{"formula": "R3m-phase InGaZnO4 doped on the Zn site at Sb/(Sb + Zn) = 25 at.% (3.1×10²¹ Sb atoms/cm³)", "case": "crystal with Ga and Zn in separate layers, ordered array of neutral dopants, lattice fixed at undoped r2SCAN, site symmetry 1, no SOC", "xc": "LAK on r²SCAN geometries", "remark": "not checked against measurements; the host is distorted throughout the cell; another form is close in energy, and other methods may prefer it; the valence band edge is ill-defined", "doping-induced shift of the lowest sublevel of the split valence band edge [eV]": -0.905, "Bloch spectral weight of the lowest level of the split VBM [%]": 8, "ΔE on doping of the 2nd-lowest split VBM level [eV]": -0.491, "spectral weight of the second-lowest sublevel of the split valence band edge [%]": 13, "change on doping of the energy of the third-lowest level split off the valence band edge [eV]": -0.126, "spectral weight of level 3 (third-lowest in energy) of the split valence band edge [%]": 13}
{"formula": "the reaction Ni(iPr-amd)2(g) + 2 Al(CH3)2Cl(g) + 1/2 H2(g) → NiAl(s) + Al(CH3)Cl2(g) + 2 CH3CH(CH3)NC(CH3)NC(CH3)CH3(g) + 3 CH4(g)", "case": "iPr-amd: N,N'-diisopropylacetamidinate", "xc": "rev-vdW-DF2", "remark": "this method missed its lab check, putting depositions too far uphill", "electronic energy of reaction [eV]": -2.35, "ΔG at 200 °C with each gas at 1 bar [eV]": -4.08, "ΔG at 300 °C with each gas at 1 bar [eV]": -4.42, "ΔG at 400 °C with each gas at 1 bar [eV]": -4.75}
{"formula": "Sb-doped Zn2SnO4 (P4122), 25% Sb_Sn, 3.1×10²¹ cm⁻³", "case": "neutral dopants in a periodic supercell, undoped r2SCAN lattice parameters, without SOC", "xc": "DFT (r2SCAN)", "remark": "not checked against measurements", "Fermi energy measured from the bottom of the conduction band in the dopant-free host with as many added electrons and a uniform neutralizing background [eV]": 1.935}
{"formula": "β-silicon nitride", "case": "Hg_Si defect, charge state -3, total spin 1/2, point group approx. Cs", "xc": "hybrid DFT (HSE06)", "remark": "this charge is never the stable one", "total mercury spin population [electrons]": 0.46, "total nitrogen spin population [electrons]": 0.50, "total silicon spin population [electrons]": 0.05}
{"formula": "3C-silicon carbide", "sg": "F-43m, No. 216", "case": "Ga_Si defect, 3C polytype, charge 0, spin 1/2, about C3v symmetry, nucleus: Si with 4 C at 1.88 to 1.89 Å, 3.47 Å from the atom with the most spin, mean of 3 alike", "xc": "r²SCAN on HSE06 geometries", "integrated spin magnetization in the atom's Voronoi volume [electrons]": -0.001}
{"formula": "surface reaction HfH(NH)_ads → Hf(NH)_ads + H_ads on HfN(100), Hf/N termination", "xc": "harmonic transition-state theory on RPBE//rev-vdW-DF2", "log10 k_f(200 °C) in s⁻¹": 2.6, "log10 k_f(300 °C) in s⁻¹": 4.5, "log10 k_f(400 °C) in s⁻¹": 5.8, "log10 of the reverse reaction rate per site in s⁻¹ at unit coverages and 300 °C": 9.9}
{"formula": "amorphous InGaZnO4 with 6.9 OH per nm²", "case": "reaction O-H* + Ta(NMe2)5 → O-Ta(NMe2)4* + HNMe2 (first ligand exchange), 1.16 nm² cell", "xc": "r²SCAN+rVV10", "remark": "crowded by its periodic images; one patch of a glass that a learned potential made; the saddle may be that of another motion", "ZPE correction to the activation barrier, measured from an intermediate [eV]": 0.02, "ZPE correction to the transition state energy, referenced to the separated reactants [eV]": 0.02}
{"formula": "non-crystalline Ga-Zn oxide of metal composition Ga:Zn = 1:5", "case": "O atom (bonded to 4 Zn; 2.88 Å from the defect) at an O vacancy holding two H (charge +2; as one H on metal and a hydroxyl; the missing O was bonded to 2 Ga and 1 Zn; nearest metals Ga at 1.7 Å, Zn at 2.0 Å, Ga at 2.9 Å, Zn at 3.0 Å and Ga at 3.3 Å)", "xc": "DFT (r2SCAN)", "remark": "not checked against measurements; a learned potential made the glass; without the cell's charged background, about 0.2 eV higher per unit of positive charge; with the core hole its sign may differ", "initial-state ΔBE(O 1s) vs. the O mean in the defect-free film [eV]": 0.27, "initial-state oxygen 1s core-electron binding energy minus that of the same atom without the defect [eV]": 0.12}
{"formula": "Ir(111) surface with a 1/4 ML (2×2) oxygen overlayer in fcc hollow sites", "case": "Al atom (bonded to C and 2 Cl, and to O of the surface) of intact adsorbed AlMeCl2, areal coverage of 0.98 per square nanometer", "xc": "r²SCAN+rVV10", "remark": "at best metastable, as a reacted form is lower", "d(Al–C) [angstrom]": 1.93, "length of the shortest aluminum–chlorine bond [angstrom]": 2.13, "largest bond length d(Al–Cl) [angstrom]": 2.30, "interatomic distance of the Al-O bond (adsorbate to substrate) [angstrom]": 1.82, "z coordinate relative to the highest non-hydrogen atom of the slab without adsorbate [angstrom]": 1.8}
{"formula": "W-site Li in amorphous Ta40W35Si25", "case": "mean value over the sites sampled", "xc": "PBEsol on r²SCAN geometries", "remark": "not checked against measurements; a learned potential made the glass; only 2 sites gave a value", "substitutional formation energy referenced to bulk Li and bulk W [eV]": 0.54}
{"formula": "CoH(PF3)3(ads) → Co(PF3)3(ads) + H(ads) on the Co(0001) surface", "xc": "harmonic transition-state theory on rev-vdW-DF2", "remark": "this method missed its lab check on barriers", "log10 k_f(200 °C) in s⁻¹": 10.1, "log10 k_f(300 °C) in s⁻¹": 10.5, "log10 k_f(400 °C) in s⁻¹": 10.8}
{"formula": "silicon carbodiimide nitride", "sg": "Aea2, No. 41", "case": "Nb_Si defect", "xc": "DD-RSH-CAM", "remark": "this method missed its lab check on levels", "zero-phonon transition energy for electron capture by the q = +1 defect [eV]": 4.06, "Franck–Condon shift for electron capture at charge +1 [eV]": 0.85, "average phonon energy for electron capture in charge state +1 [meV]": 128, "classical NMP barrier (e⁻ capture, initial charge state +1) [eV]": 3.05, "emission peak energy for radiative electron capture in charge state +1 [eV]": 3.21, "photoluminescence linewidth at 300 K for recombination of a conduction-band electron with the defect in charge state +1 [eV]": 0.78}
{"formula": "cubic zinc telluride", "case": "(V_Te–V_Zn) defect complex, minimum-energy configuration at every charge state", "xc": "DD-r²SCAN", "remark": "not checked against measurements", "(0/2-) CTL above the VBM [eV]": 1.67, "rate of change with pressure of E_T − E_V for the (0/-2) level [meV/GPa]": -110, "pressure derivative of the (0/-2) level depth below the conduction-band minimum [meV/GPa]": 216}
{"formula": "adsorbate-free hexagonal-phase La2O3(0001)", "case": "ordered monolayer of the phosphonic acid C8H19O3P (R-PO(OH)2 → RPO3H* + H*, R = octyl, H* on a surface anion), coverage 2.99 molecules nm⁻², 2 per surface cell", "xc": "rev-vdW-DF2", "remark": "not checked against measurements; protons moved, so the layer isn't quite the equation's product; includes a rearrangement of the surface", "ΔE_rxn per molecule (vs uncoated surface + gas, negative if favourable) [eV]": -4.11, "reaction energy per unit area relative to the uncoated surface and gas-phase molecules (negative = favorable) [eV/nm²]": -12.3}
{"formula": "amorphous In-Ga oxide (In:Ga = 2:1)", "case": "In atom (bonded to 5 O; to 6 O without the defect; 2.50 Å from the defect) at interstitial H (charge -1; as a hydroxyl; nearest metals In at 2.4 Å, In at 2.5 Å, In at 2.5 Å, In at 2.9 Å and Ga at 3.2 Å)", "xc": "LAK on r²SCAN geometries", "remark": "such values missed their lab check, which had only other elements; a learned potential made the glass; it may ionize in a larger cell; metals trap two of the electrons, and in HSE06 such forms are almost never as stable as charge +1; includes a lasting rearrangement of the glass; the sign means little, as η is near 1", "quadrupole coupling constant C_Q of ¹¹⁵In [MHz]": 225}
{"formula": "the reaction Al(N(CH3)2)3* → Al(N(CH3)2)2* + N(CH3)2* on Al/Sc-terminated Al3Sc(111) precovered with 7.9 Br per nm²", "case": "2.03 nm² cell", "xc": "rev-vdW-DF2", "remark": "this method missed its lab check on clean surfaces' barriers; the surface itself rearranges; the layer rearranges into a higher form than its reference, and a lower one may exist; only an estimate, as no saddle converged", "intrinsic activation energy of the surface step, from the adsorbed reactant [eV]": 2.02, "transition-state energy relative to the gas-phase reactant [eV]": 1.30}